With SevenNet-0 (machine-learned potential), we obtain for TaAlSr<sub>4</sub>O<sub>8</sub> in C2/m a bulk elastic modulus of 120 GPa.

With MACE-MPA-0 (machine-learned potential), we obtain for Zn2Cd2SSeTe2 in Pmm2, orthorhombic a Hill shear modulus of 17.13 GPa, a Hill Young's modulus E<sub>H</sub> of 45.52 GPa, a maximum zone-centre vibrational frequency of the computational cell of 246.0 cm-1, an alloy formation enthalpy from the Pmm2 parent compounds Cd<sub>4</sub>SSeTe<sub>2</sub> and Zn<sub>4</sub>SSeTe<sub>2</sub> of 10.56 meV atom⁻¹, a ν (Hill average) of 0.329 and a longitudinal sound velocity v<sub>l</sub> (polycrystalline) of 3.592 km s⁻¹.